Calculated properties

According to r2SCAN, BaSn2O3 (Cmcm) has a modulus of rigidity (G) of 19.9 GPa, an elastic modulus of 52.1 GPa, a Poisson coefficient of 0.31, a ρ of 5.62 g/cm^3, an inverse volume compressibility of 44.8 GPa and an elastic anisotropy (universal index) of 2.0.